We ran HISS+SOC on W2N (space group R-3m) (at 8 GPa) and found that its lowest zone-center optical phonon frequency (negative if imaginary) is 102.2 cm⁻¹.

We ran HSE06 on tin silicide (SnSi3) (space group P3m1) (+1.5% biaxial strain parallel to (0001), zero out-of-plane strain) and found that its computed E_gap is 0.52 eV.